Calculated properties

1. Cu5Al3 (space group Cmmm): DFT (r2SCAN) formation energy -0.22 eV/atom
2. In4PBi2Sb (space group P-4m2): hybrid DFT (HSE06) formation energy -0.12 eV/atom
3. BaIrZnIn (space group R3m): vdW-DF3-opt2 (remark: doubtful: it includes the strain energy of another functional's geometry) formation energy -0.28 eV/atom
4. scheelite yttrium orthoniobate: DFT-LDA (remark: doubtful: it includes the strain energy of another functional's geometry) formation energy -3.58 eV/atom